compound	symmetry	functional	net spin moment [Bohr magnetons per atom]
cubic Laves phase Al2Lu	-	r2SCAN+rVV10	0.00
Hf2NSn MAX phase	-	GGA-PBE	0.00
HgKr3	P63/mmc	r2SCAN+rVV10	0.00
Ca6F2Tl5	I4/mmm	GGA-PBE	0.00